Simulation summary

Compound	Space group	System	Functional	Result	experiment
Cr3S4-type tricobalt tetraselenide	-	-	r2SCAN+rVV10	ρ 7.05 g/cc; signed distance to the hull of all other phases (positive above) 25 meV/atom; atomisation energy per atom 4.00 eV/atom; Fermi-level density of states 0.13 per eV per atom	Co3Se4 (bornhardtite, Fd-3m): density = 6.166 g/cm³ (calculated from X-ray cell)
orthorhombic BaNb8O14	Pbam, No. 55	-	r²SCAN	ρ 6.39 g/cc; signed distance to the hull of all other phases (positive above) -26 meV/atom; atomisation energy per atom 6.83 eV/atom	-
hexagonal V3GeC2	P6_3/mmc, No. 194	(10-10) face	r²SCAN	surface formation energy 1.73 J/m2	-
tetragonal cerium(IV) silicate	I4_1/amd, No. 141	-	HSE	theoretical smallest valence-to-conduction band separation at the same k-point 3.23 eV	-
Sr3Sc4O9	R3	-	G₀W₀@r2SCAN (with r2SCAN's spin-orbit coupling added)	minimum vertical band gap from one-shot GW with spin-orbit coupling 5.65 eV; theoretical direct QP gap minus fundamental QP gap (G_0W_0, SOC included) 0.03 eV	-
CdGaSbS	R3m	temperature: 300, mass of: S, mass: 121.8	Boltzmann equation in r2SCAN, with S's mass set to 121.8	relative coherence contribution to the lattice thermal conductivity at room temperature (BTE, r2SCAN, one element's mass changed) 0.68 %; four-phonon scattering fraction for heat-carrying modes at room temperature from the Boltzmann transport equation with r2SCAN and an altered atomic mass for one element 15.7 %; phonon mean free path at 50% cumulative lattice thermal conductivity at room temperature (BTE, r2SCAN, one element's mass changed) 64.8 nm; lattice thermal conductivity along the a axis at room temperature from the Boltzmann transport equation in r2SCAN with the atomic mass of one element changed 8.36 W/m-K; b-axis lattice thermal conductivity at room temperature (BTE, r2SCAN) with the atomic mass of one element changed 8.36 W/m-K; κph ∥ c (300 K, phonon BTE, DFT-r2SCAN, modified mass for one element) 7.17 W/m-K	-
tetragonal barium tritelluride	P-42_1m, No. 113	-	AMSET without the carriers' screening of phonons (r2SCAN's bands fitted to HSE06's, with spin-orbit coupling)	AMSET-calculated hole mobility μh at 600 K 4 cm2/V·s; AMSET power factor S²σ at optimal hole doping at 600 K 13.7 μW/(cm K²); Seebeck coefficient calculated with AMSET at 600 K and a hole concentration of 10¹⁹ cm⁻³ 554 uV/K; peak p-type ZT at 600 K with an assumed lattice thermal conductivity 0.62; hole drift mobility along the second-best axis at T = 600 K from AMSET 4 cm2/V·s; hole POP scattering rate at 600 K (undoped crystal) 277.8 per ps	-
double perovskite Ba2MnMoO6	Fm-3m, No. 225	-	Boltzmann equation in r2SCAN+U	relative contribution of phonon coherences to the lattice thermal conductivity at room temperature (BTE, r2SCAN+U) 9.82 %; mean relative phonon linewidth at room temperature (BTE, r2SCAN+U) 2.88 %	-
orthorhombic Cu2ZnIn2S5	C222_1, No. 20	temperature: 300	HSE	c-axis lattice thermal conductivity at room temperature from the Boltzmann transport equation with HSE06 8.07 W/m-K	-
huntite-type yttrium gallium borate	-	-	HSE	ΔHf -2.48 eV/atom	-
SrMnPF	P4/nmm	wavelength: 179	HSE06 with independent particles, at long wavelengths	static refractive index (HSE06, independent-particle approximation) 2.47; long-wavelength birefringence in the independent-particle approximation with HSE06 bands 0.272	-
cubic BaBe13	Fm-3c, No. 226	-	GGA-PBEsol	magnetic moment 0.00 μ_B/atom	-
hexagonal Ni7SbAs2	P6_3cm, No. 185	-	r2SCAN+rVV10	ΔHf -0.16 eV/atom	-
BiAl2S4	P4/nnc	-	Boltzmann equation in r2SCAN+rVV10	proportion of κL due to wave-like phonon tunnelling at room temperature (Boltzmann equation, r2SCAN) 4.89 %; ratio of maximum to minimum directional lattice thermal conductivity at room temperature from the Boltzmann transport equation with the r2SCAN functional 2.08; lowest principal lattice thermal conductivity at room temperature from the phonon Boltzmann equation with r2SCAN force constants 4.24 W/m-K; average phonon linewidth-to-frequency ratio at room temperature from the Boltzmann transport equation with r2SCAN 1.30 %; average κL at room temperature (BTE, r2SCAN) 5.77 W/m-K	-
rhombohedral CdAlSbTe	R3m, No. 160	-	r2SCAN+rVV10	ΔHf -0.36 eV/atom	-
tetragonal Li2ZnSnTe4	I-42m, No. 121	-	HSE	volume 31.2 A^3/atom	-